## Ir in place of one Ni atom 2.1 Å below the Al/Ni-terminated NiAl(110) surface
RPBE on rescaled rev-vdW-DF2 geometries results
remark: the same calculation in rev-vdW-DF2 missed its lab check on pure metals
substitution energy ΔE_sub (Ir source: solid Ir, Ni sink: bulk ferromagnetic Ni): -0.46 eV
energy change on moving the impurity to this site from an equivalent site 4.2 Å below the surface: 0.00 eV

## m-HfO₂, substitutional N on the O site, threefold O site, charge -1
r2SCAN meta-GGA results
N displacement from the ideal lattice site: 0.04 Å

## e + SeOF₂ → O + SeF₂+ + 2e (dissociative ionization, gas phase)
PBE0-D3(BJ)//ωB97X-D3(BJ) results
remark: not checked against measurements
thermochemical reaction threshold ΔE(0 K): 14.24 eV

## the reaction Rh(cod)Cp(g) + 69/2 O3(g) → Rh(s) + 13 CO2(g) + 69/2 O2(g) + 17/2 H2O(g), cod: 1,5-cyclooctadiene
ωB97M(2) with measured sublimation enthalpies results
remark: the same calculation in ωB97M-V missed its lab check
ΔrH(298 K): -138.78 eV

## clean (110) surface of tungsten, reaction HfI4 → HfI4* (between the inhibitors) at a full inhibitor layer of pyridine (bound by pyridine → C5H4N* + ½ H2; 4.7 per nm²), less one molecule per cell,, 1.48 nm² cell, gas at 10 Pa
transition-state theory on rev-vdW-DF2//r2SCAN+rVV10 results
remark: not checked against measurements; from a constrained structure, not a true saddle; the inhibitors move aside, over an unknown barrier; the top may be a constrained point on the way into the layer; with estimated vibrations
log10 k_fwd (k_fwd in s⁻¹, adsorbed reactant) at 250 °C: 10.2

## SiBr2 adsorbed on Si-terminated ZrSi2(021) (axes c < a < b)
rev-vdW-DF2 results
remark: this method missed its lab check on binding energies; some starts fell apart, so it may be short-lived
G_ads (harmonic), 10 Pa, 200 °C: -1.05 eV
G_ads (harmonic), 10 Pa, 300 °C: -0.79 eV
G_ads (harmonic), 10 Pa, 400 °C: -0.53 eV

## a-In–Ga–Zn–O with cation ratio In:Ga:Zn = 5:1:3, O atom (bonded to 3 In and 1 Zn; 3.91 Å from the defect) at interstitial H (charge -1; as H on metal; nearest metals In at 1.8 Å, Ga at 2.0 Å, Ga at 2.6 Å, Zn at 2.8 Å and In at 3.4 Å)
LAK on r2SCAN geometries results
remark: such values missed their lab check; a learned potential made the glass; usually not the lowest form at this charge
C_Q(¹⁷O): 2.69 MHz

## CuAl2 in I4/mcm, H trapped at a vacancy of Al, H next to 2 Al
RPBE on rescaled r2SCAN geometries results
remark: not checked against measurements
vacancy trapping energy of interstitial hydrogen neglecting zero-point energy (positive when trapping is favorable): 0.20 eV
Eb(H–vacancy) for interstitial H (positive = bound, incl. r²SCAN ZPE): 0.19 eV

## 4H-SiC, substitutional F on the C site, on the quasi-cubic site of C, net spin 0 μB at charge +1 and 1 μB at charge 0
DD-r2SCAN + one-dimensional multiphonon theory with HSE06 coupling results
remark: from an extrapolated curve; near or past the s-wave limit, so it only shows fast capture; such values missed their lab check badly, and real capture can be far faster
direct NMP electron capture cross section, 300 K, charge state +1: 7.8e-13 cm²

## rock-salt AlN co-doped with 12.5 at.% Ca and 12.5 at.% Zr (cation basis), stress-free, one quasi-random Al36Ca6Zr6N48 cell
DFT-LDA results
remark: the same calculation in HSE06 missed its lab check
theoretical bandgap (counting any defect levels): 1.32 eV

## 0.25 ML O(hcp)-(2×2)/Ru(0001) + 7.9 F(ads) per nm², reaction HF(g) → F(surface) + 1/2 H2(g), 1.01 nm² cell
r2SCAN+rVV10 results
remark: this method missed its lab check
mean energy change of the reaction on going from zero to this coverage: -0.33 eV

## *CCHCHC + *O → *CCHCC + *OH on Mo(110)
RPBE//rev-vdW-DF2 results
remark: not checked against measurements
ΔEr (each adsorbed species calculated separately): 1.18 eV

## the gas-phase dissociative electron attachment e⁻ + C2F5CN → C2F5⁻ + CN, parent molecule: pentafluoropropionitrile
r2SCAN-D4//ωB97X-D3(BJ) results
remark: not checked against measurements
thermochemical reaction threshold ΔE(0 K): 2.89 eV

## AlN, H interstitial paired with a N vacancy, charge -1, spin 1/2, about C1 symmetry, nucleus: N with 4 Al at 1.87 to 1.92 Å, 4.8 Å from the atom with the most spin
HSE06 hybrid DFT results
¹⁴N HFC principal value Aii (lowest in magnitude): 21.0 MHz
intermediate-magnitude principal value of the ¹⁴N hyperfine tensor: 21.2 MHz
largest-magnitude principal component of the nitrogen-14 hyperfine interaction: 27.0 MHz
core spin-polarisation contribution to the ¹⁴N Fermi contact term: -1.45 MHz

## amorphous InGaZnO₄ quenched at 3 K/ps, O atom (of those within 4 Å) whose 1s level changes most at an O vacancy (charge 0)
r2SCAN ΔSCF results
remark: not checked against measurements; a learned potential made the glass; some sites may ionize in a larger cell; some sites include a lasting rearrangement of the glass
site-averaged O 1s CLS (27 sites, site BE minus mean O BE in the defect-free film): -0.10 eV
O 1s core-level shift (CLS) from the mean O 1s BE of the defect-free film, minimum across 27 sites: -0.78 eV
O 1s binding energy minus its mean over O atoms in the defect-free film, highest of 27 sites: 0.98 eV
1σ of the O 1s CLS (N = 27 sites): 0.46 eV
O 1s core-level binding energy shift relative to the O average in the defect-free film, averaged over the 3 sites bonded to 2 Ga and 2 Zn: 0.53 eV
avg. ΔBE(O 1s) (6 sites bonded to 1 In + 1 Ga + 1 Zn, vs. mean O BE of the defect-free film): -0.40 eV

## bare anatase TiO2(101), etch step CH2F2(g) → CH2F (on 1 O and 1 Ti) + F (on 1 Ti) (CH2F2 breaking its C-F bond), 1.16 nm² cell
r2SCAN+rVV10 results
remark: not checked against measurements
energy barrier from the adsorbed reactants to the transition state: 1.29 eV
ETS (relative to separated reactants): 0.70 eV
reverse barrier height: 2.09 eV
Ea,overall (largest value of later-state energy minus earlier-state energy): 1.29 eV